## Tl3BSe3 in P21/m
r2SCAN results
magnetic moment per atom: 0.00 Bohr magnetons per atom

## Na2CuAlAs2 in P-4m2
r2SCAN results
magnetic moment per atom: 0.00 Bohr magnetons per atom

## ScFe2Ir5 in I4/mmm
PBE results
magnetic moment per atom: 0.00 Bohr magnetons per atom

## NaCaBi in Pnma
r2SCAN+rVV10 results
magnetic moment per atom: 0.00 Bohr magnetons per atom